Simulation summary

1. amorphous In-Zn mixed oxide with a molar In-to-Zn ratio of 2:1, Zn atom (bonded to 4 O at 1.88 to 2.08 Å), undefected host, quenched structure no. 4: r2SCAN with semicore states (remark: such values missed their lab check; a learned potential made the glass) quadrupole coupling C_Q of ⁶⁷Zn 22.8 MHz
2. amorphous In-Ga-Zn oxide (In:Ga:Zn = 1:3:6), Zn atom (neighbours O at 2.01, 2.02 and 2.06 Å; H at 1.69 Å; nearest metal Zn at 2.88 Å; 1.69 Å from the defect) at an O vacancy holding one H (charge +1; as H on metal; the missing O was bonded to 1 Ga and 3 Zn; nearest metals Zn at 1.8 Å, Zn at 1.8 Å, Zn at 2.7 Å, Zn at 2.9 Å and Ga at 2.9 Å): r2SCAN (remark: such values missed their lab check; a learned potential made the glass; includes a lasting rearrangement of the glass) quadrupole coupling C_Q of ⁶⁷Zn 23.1 MHz, field-gradient asymmetry η 0.35
3. amorphous In-Zn mixed oxide with a molar In-to-Zn ratio of 1:5, Zn atom (bonded to 4 O at 1.99 to 2.09 Å) (the higher in coupling of 2 such), undefected host, quenched structure no. 6: r2SCAN with semicore states (remark: such values missed their lab check; a learned potential made the glass; the sign means little, as η is near 1) quadrupole coupling C_Q of ⁶⁷Zn -16.9 MHz
4. amorphous Ga-Zn mixed oxide with a molar Ga-to-Zn ratio of 1:2, Zn atom (bonded to 4 O; 3.67 Å from the defect) at an O vacancy with one H 3.8 Å away (charge -1; as H on metal; the missing O was bonded to 2 Ga and 1 Zn; the metals nearest to the vacant site are Zn at 1.7 Å, Ga at 1.8 Å, Zn at 2.1 Å, Zn at 2.4 Å and Zn at 2.8 Å): HSE06 on r2SCAN geometries (remark: such values missed their lab check; a learned potential made the glass; metals trap two of the electrons, and in HSE06 such forms are almost never as stable as charge +1) quadrupole coupling C_Q of ⁶⁷Zn -22.2 MHz
5. amorphous In-Ga-Zn-O (In:Ga:Zn = 1:1:2), Zn atom (bonded to 4 O; 3.05 Å from the defect) at an O vacancy (charge +2; the missing O was bonded to 1 Ga and 3 Zn; nearest metals Zn at 1.7 Å, Zn at 2.4 Å, Ga at 2.4 Å, Zn at 3.0 Å and Ga at 3.3 Å): r2SCAN (remark: such values missed their lab check; a learned potential made the glass; includes a lasting rearrangement of the glass) quadrupole coupling C_Q of ⁶⁷Zn 27.7 MHz, field-gradient asymmetry η 0.84
6. amorphous In-Ga-Zn oxide (In:Ga:Zn = 2:1:2), Zn atom (bonded to 5 O; 3.54 Å from the defect) at interstitial H (charge +1; as a hydroxyl; nearest metals Zn at 2.4 Å, In at 2.7 Å, In at 2.7 Å, In at 2.8 Å and Zn at 2.9 Å): r2SCAN (remark: such values missed their lab check; a learned potential made the glass) quadrupole coupling C_Q of ⁶⁷Zn 35.3 MHz, field-gradient asymmetry η 0.58
7. amorphous Ga-Zn oxide (Ga:Zn = 1:5), Zn atom (neighbours O at 1.94, 1.95 and 1.98 Å; H at 1.64 Å; nearest metal Zn at 2.59 Å; 1.64 Å from the defect) at interstitial H (charge -1; as H on metal; nearest metals Zn at 1.6 Å, Zn at 1.7 Å, Zn at 2.4 Å, Zn at 2.4 Å and Zn at 3.0 Å): r2SCAN (remark: such values missed their lab check; a learned potential made the glass; usually not the lowest form at this charge) quadrupole coupling C_Q of ⁶⁷Zn 14.5 MHz, field-gradient asymmetry η 0.21
8. amorphous Ga-Zn mixed oxide with a molar Ga-to-Zn ratio of 1:1, Zn atom (bonded to 4 O at 1.91 to 2.08 Å) (the lower in coupling of 2 such), undefected host, quenched structure no. 8: r2SCAN with semicore states (remark: such values missed their lab check; a learned potential made the glass) quadrupole coupling C_Q of ⁶⁷Zn -21.1 MHz
9. amorphous In-Zn mixed oxide with a molar In-to-Zn ratio of 1:3, Zn atom (bonded to 4 O; 2.30 Å from the defect) at an O vacancy holding one H (charge -1; as H on metal; the missing O was bonded to 1 In and 3 Zn; nearest metals Zn at 1.3 Å, In at 2.0 Å, Zn at 2.1 Å, Zn at 2.3 Å and Zn at 3.1 Å): HSE06 on r2SCAN geometries (remark: such values missed their lab check; a learned potential made the glass; it may ionize in a larger cell; metals trap two of the electrons, and in HSE06 such forms are almost never as stable as charge +1) quadrupole coupling C_Q of ⁶⁷Zn 25.9 MHz
10. amorphous In-Zn oxide (In:Zn = 1:2), Zn atom (bonded to 4 O at 1.92 to 2.02 Å), defect-free, quenched sample 7: LAK on r2SCAN geometries (remark: such values missed their lab check; a learned potential made the glass) quadrupole coupling C_Q of ⁶⁷Zn -14.3 MHz
11. amorphous In-Zn mixed oxide with a molar In-to-Zn ratio of 1:1, Zn atom (bonded to 4 O at 2.00 to 2.08 Å), undefected host, quenched structure no. 6: r2SCAN with semicore states (remark: such values missed their lab check; a learned potential made the glass) quadrupole coupling C_Q of ⁶⁷Zn 26.6 MHz
12. amorphous In-Ga-Zn-O (In:Ga:Zn = 1:4:1), Zn atom (bonded to 4 O at 1.87 to 2.09 Å), undefected host, quenched structure no. 5: r2SCAN with semicore states (remark: such values missed their lab check; a learned potential made the glass) quadrupole coupling C_Q of ⁶⁷Zn 26.2 MHz
13. amorphous In-Ga-Zn-O (In:Ga:Zn = 4:1:1), Zn atom (bonded to 4 O; 2.36 Å from the defect) at interstitial H (charge -1; as a hydroxyl; nearest metals Zn at 2.4 Å, In at 2.7 Å, In at 3.1 Å, Ga at 3.1 Å and Ga at 3.2 Å): HSE06 on r2SCAN geometries (remark: such values missed their lab check; a learned potential made the glass; it may ionize in a larger cell; metals trap two of the electrons, and in HSE06 such forms are almost never as stable as charge +1; includes a lasting rearrangement of the glass; the sign means little, as η is near 1) quadrupole coupling C_Q of ⁶⁷Zn -9.7 MHz
14. low-density a-InGaZnO₄ (ρ = 5.24 g/cm³), Zn atom (neighbours O at 1.94, 1.95, 2.08 and 2.08 Å; nearest metal Zn at 3.09 Å; 2.57 Å from the defect) at interstitial H (charge +1; as a hydroxyl; nearest metals Zn at 2.5 Å, Zn at 2.6 Å, Ga at 3.3 Å, Zn at 3.4 Å and In at 3.4 Å): LAK on r2SCAN geometries (remark: such values missed their lab check; a learned potential made the glass; includes a lasting rearrangement of the glass) quadrupole coupling C_Q of ⁶⁷Zn 24.5 MHz, field-gradient asymmetry η 0.41
15. amorphous In-Ga-Zn-O (In:Ga:Zn = 2:1:3), Zn atom (bonded to 4 O; 3.17 Å from the defect) at an O vacancy with one H 2.6 Å away (charge -1; as H on metal; the missing O was bonded to 3 In and 1 Zn; the metals nearest to the vacant site are In at 1.8 Å, Zn at 2.3 Å, In at 2.3 Å, In at 2.6 Å and Zn at 2.8 Å): r2SCAN (remark: such values missed their lab check; a learned potential made the glass; it may ionize in a larger cell; metals trap two of the electrons, and in HSE06 such forms are almost never as stable as charge +1) quadrupole coupling C_Q of ⁶⁷Zn 23.9 MHz, field-gradient asymmetry η 0.83
16. amorphous In-Ga-Zn oxide (In:Ga:Zn = 5:1:6), Zn atom (bonded to 4 O; 3.09 Å from the defect) at an O vacancy holding two H (charge +2; as one H on metal and a hydroxyl; the missing O was bonded to 2 In and 1 Ga; nearest metals Ga at 1.8 Å, In at 2.3 Å, In at 2.4 Å, Zn at 3.4 Å and Zn at 3.7 Å): HSE06 on r2SCAN geometries (remark: such values missed their lab check; a learned potential made the glass) quadrupole coupling C_Q of ⁶⁷Zn 27.6 MHz